Ba4AgAuO in Cmcm / r2SCAN meta-GGA / states at the Fermi level per eV per atom of its element (Ba 5d) 0.80 / states at the Fermi level per eV per atom of its element (Ag 4d) 0.024 / states at the Fermi level per eV per atom of its element (Au 5d) 0.037 / states at the Fermi level per eV per atom of its element (O 2p) 0.022
La6PdIn3 in P2_1/m / r2SCAN meta-GGA / states at the Fermi level per eV per atom of its element (La 5d) 0.92 / states at the Fermi level per eV per atom of its element (La 4f) 0.11 / states at the Fermi level per eV per atom of its element (Pd 4d) 0.19 / states at the Fermi level per eV per atom of its element (In 5s) 0.027 / states at the Fermi level per eV per atom of its element (In 5p) 0.38
SrNiAgGe in P4/nmm / r2SCAN meta-GGA / states at the Fermi level per eV per atom of its element (Sr 4d) 0.68 / states at the Fermi level per eV per atom of its element (Ni 3d) 0.81 / states at the Fermi level per eV per atom of its element (Ag 4d) 0.036 / states at the Fermi level per eV per atom of its element (Ge 4s) 0.052 / states at the Fermi level per eV per atom of its element (Ge 4p) 0.62
Mn3GeN in Cmcm / r2SCAN meta-GGA / states at the Fermi level per eV per atom of its element (Mn 3d) 0.42 / states at the Fermi level per eV per atom of its element (Ge 4s) 0.020 / states at the Fermi level per eV per atom of its element (Ge 4p) 0.21 / states at the Fermi level per eV per atom of its element (N 2p) 0.081